DFT results

- zircon (ZrSiO4), La-on-Zr substitution, spin-1 center in the +1 charge state, symmetry close to C1: DD-PBE0 on HSE06 geometries (remark: the defect's images may have set the spin's place) spin population summed over all La atoms 0.01 electrons, spin population summed over all O atoms 2.06 electrons, spin population summed over all Si atoms -0.03 electrons, spin population summed over all Zr atoms -0.04 electrons
- monoclinic ZrO2, N–La defect pair (N_O–La_Zr), +1 charge state, spin-1/2, at the O site with 3 Zr neighbors at an average distance of 2.09 Å, near-C1 symmetry: PBEsol on HSE06 geometries spin population summed over all La atoms 0.00 electrons, spin population summed over all N atoms 0.69 electrons, spin population summed over all O atoms 0.28 electrons, spin population summed over all Zr atoms 0.02 electrons